According to DFT-r2SCAN, the Ti_Al defect in ScAl₂Ga₃As₆ [P31m] (1 in 6) has a largest on-site spin moment of 0.593 μ_B.

According to SevenNet-0 (machine-learned potential), the (010) surface of AgCu₄Al₅ [Cm] (8.2 Å film) has a surface energy per unit area of 0.9 J/m^2.

According to WC, the V_Cd⁰ defect in cubic cadmium fluoride (24-atom cell, Cd-rich) has a formation energy of 8.5 eV.

According to DFT-PBEsol, the (110) surface of SnPtTe₄ [Imma] (5.7 Å film) has a computed band gap of 0.5 eV.

At the MACE-MPA-0 (machine-learned potential) level, the (110) surface of Cs₂SnBr₂I₄ [Imm2] (13.7 Å film) shows a surface energy per unit area of 0.0 J/m^2.

According to DFT-PBEsol, SnSi₂Ge₃ [P3m1] has a K_0 of 68 GPa.

At the DFT-PBEsol level, the B_C defect (site 2 of 2) in Si₂CGe [P3m1] (25% B) shows a density of states within about 0.4 eV of the Fermi energy of 0.153 states/eV per atom.

At the DFT-PBE level, the (001) surface of monoclinic hafnium oxide [P2₁/c] (10.5 Å film) (remark: doubtful: the cells may differ in a second way, such as a distortion that only some of them made, so their differences needn't come from the stated change) shows an ionization potential (IP) of 7.2 eV.